DFT results

| compound | space group | theory | bulk modulus [GPa] |
|---|---|---|---|
| trigonal LiCuAl | P3m1 | PBEsol | 81 |
| triclinic Mg₁₈GeSe₆S₁₃ | P1 | r²SCAN+rVV10 | 76 |
| Ba5La3Sb6 | P21 | r²SCAN+rVV10 | 39 |
| tetragonal La₄O₄Te | I4/mmm | r²SCAN+D4 | 59 |
| LaPdSn | Pnma | r²SCAN | 81 |
| hexagonal Mg₅Ti₃O₈ | P6̄m2 | r²SCAN | 197 |
| monoclinic ZnNiP₂S₆ | P2₁/c | r²SCAN+rVV10 | 49 |
| CoZnGe | P4/nmm | r²SCAN | 133 |
| monoclinic Ga₇Se₁₀ | C2 | r²SCAN+rVV10 | 37 |
| monoclinic BaIr₂Sb₂ | C2/c | r²SCAN+rVV10 | 70 |
| cubic Cu₆SnO₈ | Fm3̄m | r²SCAN+U | 149 |
| cubic Rb₃Ga₁₃As₁₀ | Pm3̄ | r²SCAN+rVV10 | 56 |